Simulation summary

Crystal  Case  Method  Remark  Result
O vacancy in a stack of orthorhombic Hf0.5Zr0.5O2 between W(001) electrodes  2.0 Å from the outermost electrode layer at interface 1, site with 2 Hf + 1 W nearest neighbours, areal density 7.5×10¹³ cm⁻²  HSE06 hybrid DFT  one site in one model; not checked against measurements  defect formation energy, E$_{F}$ set by the metal electrode, μ from the total energy of the O$_{2}$ molecule 5.62 eV; reaction energy for O scavenging from this site by the electrode, interstitial incorporation in its interior (negative = exothermic) 5.67 eV; segregation energy of this site's O to the nearer interface (negative = segregation favored) 0.95 eV
hydrogen interstitial in an amorphous HfO$_{2}$ capacitor stack with Ru(0001) electrodes  1.1 Å from the outermost atomic plane of the electrode at interface 1, 10.5×10¹³ cm⁻²  LAK  one site in one model; not checked against measurements  defect formation energy, E$_{F}$ set by the metal electrode, μ from the total energy of the H$_{2}$ molecule -0.35 eV
interstitial H in a stack of monoclinic ZrO2(010) between TiN(001) electrodes with 5.5 more O per nm²  4.5 Å from the electrode's outer plane at interface 1, in the monoclinic ZrO2, 9.2×10¹³ per cm²  HSE06 hybrid DFT  one site in one model; only one void was searched; not checked against measurements  defect formation energy, E$_{F}$ set by the metal electrode, μ from the total energy of the H$_{2}$ molecule 0.39 eV
O vacancy in a stack of orthorhombic Hf0.5Zr0.5O2 between TiN(111) electrodes  in orthorhombic Hf$_{0.5}$Zr$_{0.5}$O$_{2}$, 8.6 Å from the outermost electrode plane at interface 2, site coordinated by 2 Hf and 1 Zr, 6.3×10¹³ cm⁻²  r2SCAN meta-GGA  one site in one model; far spins add noise; not checked against measurements  defect formation energy, E$_{F}$ set by the metal electrode, μ from the total energy of the O$_{2}$ molecule 6.68 eV; reaction energy for O scavenging from this site by the electrode, interstitial incorporation in its interior (negative = exothermic) 7.82 eV; ΔE(O at this site + existing V_N in electrode → O on the N site), negative if downhill 1.81 eV; segregation energy of this site's O to the nearer interface (negative = segregation favored) 0.84 eV
N_O in a stack of (001)-oriented m-HfO$_{2}$ between (001)-oriented TaN electrodes  2.1 Å from the outermost electrode layer at interface 1, site with 2 Hf + 1 Ta nearest neighbours, areal density 7.5×10¹³ cm⁻²  r2SCAN meta-GGA  one site in one model; includes a wider rearrangement of the stack; not checked against measurements  E$_{f}$ at the electrode's E$_{F}$ (N$_{2}$ and O$_{2}$ molecule references) 2.41 eV
N on O's site in a stack of amorphous HfO2 between W(110) electrodes with 6.2 more O per nm²  1.3 Å from the electrode's outer plane at interface 1, at a site bonded to 1 Hf + 2 W, 8.8×10¹³ per cm²  r2SCAN meta-GGA  one site in one model; not checked against measurements  E$_{f}$ at the electrode's E$_{F}$ (N$_{2}$ and O$_{2}$ molecule references) 2.08 eV
boron interstitial in an amorphous Al$_{2}$O$_{3}$ capacitor stack with Mo(110) electrodes  1.6 Å from the outermost atomic plane of the electrode at interface 1, 8.9×10¹³ cm⁻²  DFT (PBEsol)  one site in one model; includes a wider rearrangement of the stack; not checked against measurements  formation energy at the electrode's Fermi level (against α-rhombohedral B) -0.33 eV
vacant O site in a stack of non-crystalline Al$_{2}$O$_{3}$ between TiN(001) contacts with 5.2×10¹⁴ more O atoms per cm²  1.9 Å from the outermost electrode layer at interface 1, site with 2 Al + 1 Ti nearest neighbours, areal density 8.6×10¹³ cm⁻²  LAK  one site in one model; includes a wider rearrangement of the stack; not checked against measurements  defect formation energy, E$_{F}$ set by the metal electrode, μ from the total energy of the O$_{2}$ molecule 6.24 eV; reaction energy for O scavenging from this site by the electrode, interstitial incorporation in its interior (negative = exothermic) 7.94 eV; ΔE(O at this site + existing V_N in electrode → O on the N site), negative if downhill 1.50 eV; segregation energy of this site's O to the nearer interface (negative = segregation favored) 3.63 eV
nitrogen vacancy in a stack of a-HfO$_{2}$ between two TiN(001) electrodes  4.2 Å deep in the electrode from interface 1, site with 6 Ti nearest neighbours, areal density 8.6×10¹³ cm⁻²  DFT (PBEsol)  one site in one model; not checked against measurements  defect formation energy, E$_{F}$ set by the metal electrode, μ from the total energy of the N$_{2}$ molecule 2.71 eV
an O vacancy in a stack of amorphous HfO2 between Pt(111) electrodes  2.1 Å from the electrode's outer plane at interface 2, at a site bonded to 2 Hf + 1 Pt, 9.9×10¹³ per cm²  HSE06 hybrid DFT  one site in one model; run without spin; not checked against measurements  defect formation energy, E$_{F}$ set by the metal electrode, μ from the total energy of the O$_{2}$ molecule 1.50 eV; reaction energy for O scavenging from this site by the electrode, interstitial incorporation in its interior (negative = exothermic) 2.46 eV; segregation energy of this site's O to the nearer interface (negative = segregation favored) 0.31 eV
oxygen interstitial in an amorphous Al$_{2}$O$_{3}$ capacitor stack with W(110) electrodes  2.2 Å from the outermost atomic plane of the electrode at interface 1, 8.8×10¹³ cm⁻²  LAK  one site in one model; includes a wider rearrangement of the stack; not checked against measurements  defect formation energy, E$_{F}$ set by the metal electrode, μ from the total energy of the O$_{2}$ molecule -4.94 eV
substitutional La on the Mo site in the Mo(110)/amorphous SiO$_{2}$/Mo(110) stack with 1.8 extra O atoms per nm²  1.6 Å from the outermost electrode layer at interface 1, site with 6 Mo + 2 O nearest neighbours, areal density 8.9×10¹³ cm⁻²  HSE06 hybrid DFT  one site in one model; the defect moves or rebonds away from this site; includes a wider rearrangement of the stack; a hybrid's energy for a metal is a doubtful reference; not checked against measurements  formation energy at the electrode's Fermi level (against double hcp La and bcc Mo) -1.96 eV